Ru₃CuCo₃ in R3m / PBEsol / net moment 0.5 μB/atom
V₂MoCoIr₂Si₃ in Amm2 / r2SCAN-L / net moment 0.4 μB/atom
CrPdNi₆ in P4/mmm / optPBE-vdW / net moment 0.0 μB/atom
Ti₅WCu₄ in P4/mmm / PBEsol / net moment 0.3 μB/atom
PuRuB₄ in Cmmm / LDA (remark: not the ground state) / net moment 0.7 μB/atom
β-cobalt / HSE06 / net moment 1.8 μB/atom; vs expt.: saturation moment per atom 1.7 μB (close-packed cubic)
Fe₂WCSn in P4/mmm, on the lattice of Fe2CrCSn / LAK / net moment 0.8 μB/atom
Co3CuNi4 in Cm, +3% biaxial strain in the (001) plane / r²SCAN / net moment 1.1 μB/atom
PuB12 in Fm-3m, +1% uniaxial strain along [001] / r²SCAN / net moment 0.3 μB/atom
FeBi₂O₆ in Pnnm, at 20 GPa / SCAN+rVV10 / net moment 0.1 μB/atom
SnB₂VO₆ in R3̄, -2.4% uniaxial strain along [0001], other dimensions held / HSE06 / net moment 0.1 μB/atom
C14H14NiO16 in P-1 / LDA / net moment 0.0 μB/atom
MnIrCoGe in F-43m / LDA (VWN) / net moment 1.3 μB/atom
Mo₂Re₂FeCoGa₂ in P4̄m2 / vdW-DF-cx / net moment 0.1 μB/atom
Sr₂CoZnO₂Se₂ in P3m1 / mBEEF / net moment 0.4 μB/atom
Sc₆CrIr₅ in Immm, at 3 GPa / r²SCAN / net moment 0.3 μB/atom
Cu5Co6Ga in Cmmm / SOGGA / net moment 0.8 μB/atom
Ca2AlCrF10 in P-1 / PBEsol / net moment 0.2 μB/atom
FeAlSn in I4mm, +0.75% biaxial strain in the (001) plane / PBEsol / net moment 0.3 μB/atom
V₂Cu₃Pd₃ in Fmmm / r²SCAN / net moment 0.7 μB/atom
MgVI₄ in P2/m / LDA / net moment 0.5 μB/atom
C4H24Cl2N8NiO8Se4 in P-1 / MGGAC / net moment 0.0 μB/atom
TmCsTe2 in R-3m, on the lattice of TmTlTe2 / HSEsol / net moment 0.5 μB/atom
Zr2TaMn3 in P4/mmm / PBEsol (remark: doubtful) / net moment 0.0 μB/atom